{"compound": "CO2", "space_group": "#136", "system": "at 8 gigapascals", "method": "HSE06+D3", "ΔV/V0 [%]": -29.86}
{"compound": "Pb2MgS3", "space_group": "I4/mmm", "method": "DFT-LDA", "hole eff. mass (directional harmonic avg.) [m_e]": 0.333}